| compound | case | method | remark | EA [eV] |
|---|---|---|---|---|
| GaGe2SbS5 | ultrathin sheet | DFT (PBEsol) | doubtful | 5.0 |
| WMoS4 | ultrathin sheet | DFT (r2SCAN) | - | 4.2 |
| platinum diselenide | ultrathin sheet | DFT (PBEsol) | - | 4.4 |
| bismuth telluroiodide | ultrathin sheet, +1.5% biaxial strain in its plane | DFT (r2SCAN) | doubtful | 4.2 |